Simulation summary

## orthorhombic strontium tin oxide Sr2SnO4 in No. 55
r2SCAN results
distance to the next valence band: 0.00 eV

## EuNi5 in P6/mmm
r2SCAN results
interband ε2 (0.5 eV): 76
interband ε2 (0.75 eV): 39
interband ε2 (1 eV): 37
interband ε2 (1.25 eV): 32
interband ε2 (1.5 eV): 26
interband ε2 (2 eV): 22

## hexagonal niobium zinc gallium carbide Nb4ZnGaC2 in No. 187
r2SCAN results
volume: 15 Å³/atom

## tetragonal Pd2CuAl intermetallic in No. 123
r2SCAN results
reflectance (450 nm): 57 %
reflectance (550 nm): 61 %
reflectance (633 nm): 63 %
reflectance (650 nm): 63 %